First-principles data

We ran r2SCAN molecular dynamics on one impact of a neutral 25 eV Ar atom on uncovered W(110) substrate (normal incidence, impact parameters 0.87 Å to top-layer W and 0.84 Å to W at depth 2.1 Å, slab at 0 K, depth measured from the topmost host atom, positive inward) (remark: one trajectory, not a mean) and found that its kinetic energy of the projectile at t = 1.2 fs is 25.02 eV, its kinetic energy of the projectile at t = 7.1 fs is 24.98 eV, its kinetic energy of the projectile at t = 13 fs is 24.76 eV, its kinetic energy of the projectile at t = 19 fs is 23.68 eV, its kinetic energy of the projectile at t = 25.3 fs is 16.95 eV and its kinetic energy of the projectile at t = 30 fs is 6.94 eV.
We ran r2SCAN molecular dynamics on one impact of a neutral 25 eV Ar atom on rearranged form of amorphous SiO2 with F (0° off-normal, 0 K slab, initial line of flight 0.56 Å from F (z = 1.4 Å) and 0.92 Å from Si (z = 2.3 Å), depth z positive into the slab from the outermost host atom) (remark: the total energy wasn't well conserved; one trajectory, not a mean; a learned potential made the glass) and found that its kinetic energy of the projectile at t = 1.2 fs is 25.02 eV, its kinetic energy of the projectile at t = 7.1 fs is 24.88 eV, its kinetic energy of the projectile at t = 13.1 fs is 22.96 eV, its kinetic energy of the projectile at t = 19.8 fs is 12.70 eV, its kinetic energy of the projectile at t = 30.8 fs is 4.07 eV and its kinetic energy of the projectile at t = 48 fs is 2.17 eV.